{"compound": "H-doped Σ3 (111)[1-10] coherent twin grain boundary of fcc Cu", "system": "1.51 solute atoms per nm²", "method": "r²SCAN", "remark": "this method missed its lab check; the solute's site lies off the boundary plane", "min. E_seg, E(most stable segregation site) − E(most stable site in bulk Cu) [eV]": -0.01}